First-principles data

With DFT-r2SCAN, we obtain for an ordered substitutional alloy with Al occupying 1/8 of the Ga sites in gallium monoarsenide [F4̄3m] (cell formula Ga₇AlAs₈, SG F4̄3m, charge 0, shear plane (111), shear direction [112̄], other σij = 0) a length of the most stretched Ga–As bond at 38.5% shear strain of 2.559 angstrom, a length of the most stretched Ga–As bond at 42% shear strain of 2.576 angstrom and a length of the most stretched Ga–As bond at 45.5% shear strain of 2.593 angstrom.